Simulation summary

zinc-blende InSb, Ge-for-Sb substitution (GeSb) / r²SCAN+rVV10 with HSE06 band edges (remark: this method missed its lab check) / highest stable charge state 0.00 e / lower limit of the stable charge states -1 e
FeSi-type RuSi (P2₁3), Al interstitial (Alᵢ) / HSE06 hybrid DFT (remark: a lower state may be missing; a further charge may be stable; this method missed its lab check) / highest stable charge state 3 e / lower limit of the stable charge states 0.00 e
monoclinic HfO₂ (P2₁/c), F interstitial (Fᵢ) / HSE06 hybrid DFT (remark: a lower state may be missing; the guest may have taken a host atom's site; this method missed its lab check) / highest stable charge state 1 e
rutile SnO2 (P42/mnm), W on Sn's site / DD-RSH-CAM (remark: a further charge may be stable) / highest stable charge state 2 e / lower limit of the stable charge states 0.00 e